DFT results

When an O atom (bonded to 1 In, 1 Ga and 1 Zn; 3.73 Å from the defect) at an O vacancy holding one H (charge -1; as H on metal; the missing O was bonded to 3 In; nearest metals In at 1.6 Å, In at 2.1 Å, In at 2.2 Å, Ga at 2.9 Å and Ga at 3.5 Å) in amorphous InGaZnO₄ quenched at 3 K/ps is calculated with r²SCAN (remark: not checked against measurements; a learned potential made the glass; metals trap two of the electrons, and in HSE06 such forms are almost never as stable as charge +1; without the cell's charged background, about 0.2 eV higher per unit of positive charge; with the core hole its sign may differ), the initial-state O 1s binding-energy shift (relative to its element's mean in the defect-free film) is -0.50 eV and the initial-state O 1s binding-energy shift (relative to the same atom without the defect) is 0.06 eV.

We ran PBEsol ΔSCF on r²SCAN+rVV10 geometries on a surface Mo atom (bonded to 10 Mo, and to O and N of the adsorbate; 1.1 Å below the adsorbate-free surface's top heavy atom; Mo-Mo 2.63 to 3.20 Å, Mo-adsorbate O 2.02 Å, Mo-adsorbate N 2.14 Å) beside intact adsorbed NO on Mo(110) with one threefold-site O atom per two top-layer Mo atoms (2×1 periodicity) (0.89 nm⁻² coverage) (remark: a bond of the surface opens) and found that its core-level Mo 3d5/2 binding energy (from the Fermi level, calibrated to one measured line) is 228.06 eV and its core-level Mo 3d5/2 binding-energy shift (relative to the substrate's own line) is 0.17 eV.

We ran HSE06-D3(BJ)//r²SCAN+rVV10 on the reaction GeCl4(g) + H* → GeCl3* + HCl(g) (exchange with a surface group; the two bonds swap partners) at a surface Si atom on H-covered Si(001)-2×1 (2.36 nm² cell) (remark: not checked against measurements) and found that its activation barrier (from the adsorbed state) is 1.64 eV, its transition-state energy (relative to the separated reactants) is 1.16 eV, its reverse barrier (from the adsorbed products) is 1.85 eV and its overall barrier (largest rise from any state to a later one, desorption included) is 1.64 eV.

We ran r²SCAN ΔSCF on an In atom (neighbours O at 2.08, 2.15, 2.21, 2.21, 2.23 and 2.37 Å; nearest metal In at 3.04 Å; 2.6 Å from the defect) at interstitial H (charge +1; as a hydroxyl; nearest metals Ga at 2.5 Å, In at 2.6 Å, In at 2.6 Å, Zn at 2.8 Å and In at 2.9 Å) in amorphous indium gallium zinc oxide with an atomic ratio of In:Ga:Zn = 2:1:1 (remark: not checked against measurements; a learned potential made the glass; without the cell's charged background, about 0.2 eV higher per unit of positive charge) and found that its core-level In 3d binding-energy shift (relative to its element's mean in the defect-free film) is -0.18 eV.